formula  space group  theory  Sr–Au nearest-neighbor distance [Å]  Ba–Au nearest-neighbor distance [Å]
BaSr5Au6  Cmmm  r2SCAN meta-GGA  3.26  3.37